Computed values

r2SCAN shifted to the HSE06 gap gives trigonal FrPtAtO6 (P312, trigonal) a calculated onset above band gap of 0.21 eV, an onset of direct absorption at 10 per μm of 2.27 eV, a direct absorption at 589 nm of 0.00 per μm and an efficiency of an ideal solar cell 0.5 μm thick by direct absorption of 15.1 %.

r2SCAN+rVV10 shifted to the HSE06 gap gives orthorhombic Cs2Au2ZrTe4 (C222, orthorhombic) a calculated onset above band gap of 0.38 eV, an onset of direct absorption at 10 per μm of 2.42 eV, a direct absorption at 589 nm of 0.00 per μm and an efficiency of an ideal solar cell 0.5 μm thick by direct absorption of 14.6 %.

r2SCAN shifted to the HSE06 gap predicts that Ba2TaO5 (Pnma) has a calculated onset above band gap of 0.09 eV, an onset of direct absorption at 10 per μm of 2.56 eV, a direct absorption at 589 nm of 0.00 per μm and an efficiency of an ideal solar cell 0.5 μm thick by direct absorption of 15.4 %.

r2SCAN shifted to the HSE06 gap predicts that orthorhombic NiS2 (Pnnm, orthorhombic) has a calculated onset above band gap of 0.25 eV, an onset of direct absorption at 10 per μm of 2.84 eV, a direct absorption at 589 nm of 1.5 per μm and an efficiency of an ideal solar cell 0.5 μm thick by direct absorption of 16.4 %.

r2SCAN+U shifted to the HSE06 gap gives monoclinic HgNiPuO6 (C2/c, monoclinic) a calculated onset above band gap of 0.07 eV, an onset of direct absorption at 10 per μm of 2.47 eV, a direct absorption at 589 nm of 0.00 per μm and an efficiency of an ideal solar cell 0.5 μm thick by direct absorption of 14.8 %.

r2SCAN shifted to the HSE06 gap predicts that CuScSnTe2Se (Cmcm) has a calculated onset above band gap of 0.44 eV, an onset of direct absorption at 10 per μm of 1.83 eV, a direct absorption at 589 nm of 34 per μm and an efficiency of an ideal solar cell 0.5 μm thick by direct absorption of 20.3 %.

r2SCAN+U shifted to the HSE06 gap gives orthorhombic Li5NiCl8 (Cmmm, orthorhombic) a calculated onset above band gap of 0.38 eV, an onset of direct absorption at 10 per μm of 1.82 eV, a direct absorption at 589 nm of 18 per μm and an efficiency of an ideal solar cell 0.5 μm thick by direct absorption of 25.7 %.

r2SCAN+rVV10 shifted to the HSE06 gap gives trigonal Ba3P2Se8 (P-3m1, trigonal) a calculated onset above band gap of 0.74 eV, an onset of direct absorption at 10 per μm of 3.35 eV, a direct absorption at 589 nm of 0.21 per μm and an efficiency of an ideal solar cell 0.5 μm thick by direct absorption of 10.9 %.

r2SCAN+U shifted to the HSE06 gap predicts that monoclinic LiNi(CO3)(SO4) (P21, monoclinic) has a calculated onset above band gap of 0.07 eV, an onset of direct absorption at 10 per μm of 2.22 eV, a direct absorption at 589 nm of 0.00 per μm and an efficiency of an ideal solar cell 0.5 μm thick by direct absorption of 18.8 %.

r2SCAN+U shifted to the HSE06 gap gives monoclinic CaMo3O(PO4)3 (P21/m, monoclinic) a calculated onset above band gap of 1.62 eV, an onset of direct absorption at 10 per μm of 6.03 eV, a direct absorption at 589 nm of 0.00 per μm and an efficiency of an ideal solar cell 0.5 μm thick by direct absorption of 1.2 %.

r2SCAN+rVV10 shifted to the HSE06 gap predicts that Eu2SeI2 (R-3m) has a calculated onset above band gap of 0.21 eV, an onset of direct absorption at 10 per μm of 1.97 eV, a direct absorption at 589 nm of 31 per μm and an efficiency of an ideal solar cell 0.5 μm thick by direct absorption of 20.5 %.

r2SCAN shifted to the HSE06 gap predicts that orthorhombic ScNbIr2Bi2 (Pmn21, orthorhombic) has a calculated onset above band gap of 0.22 eV, an onset of direct absorption at 10 per μm of 1.81 eV, a direct absorption at 589 nm of 27 per μm and an efficiency of an ideal solar cell 0.5 μm thick by direct absorption of 23.5 %.

r2SCAN+U shifted to the HSE06 gap gives monoclinic double perovskite Sr2MnTeO6 a calculated onset above band gap of 0.92 eV, an onset of direct absorption at 10 per μm of 4.11 eV, a direct absorption at 589 nm of 0.00 per μm and an efficiency of an ideal solar cell 0.5 μm thick by direct absorption of 2.5 %.

r2SCAN+rVV10 shifted to the HSE06 gap predicts that rhombohedral Na4Ho3YSe8 (R-3m, rhombohedral) (remark: 4f levels left out) has a calculated onset above band gap of 0.97 eV, an onset of direct absorption at 10 per μm of 3.68 eV, a direct absorption at 589 nm of 0.00 per μm and an efficiency of an ideal solar cell 0.5 μm thick by direct absorption of 0.6 %.

r2SCAN shifted to the HSE06 gap gives rhombohedral Nd6PuO12 (R-3, rhombohedral) (remark: 4f levels left out) a calculated onset above band gap of 0.63 eV, an onset of direct absorption at 10 per μm of 4.25 eV, a direct absorption at 589 nm of 0.00 per μm and an efficiency of an ideal solar cell 0.5 μm thick by direct absorption of 2.5 %.

r2SCAN+rVV10 shifted to the HSE06 gap predicts that monoclinic Na2CeMgTe4 (P2/m, monoclinic) has a calculated onset above band gap of 0.16 eV, an onset of direct absorption at 10 per μm of 1.77 eV, a direct absorption at 589 nm of 29 per μm and an efficiency of an ideal solar cell 0.5 μm thick by direct absorption of 28.8 %.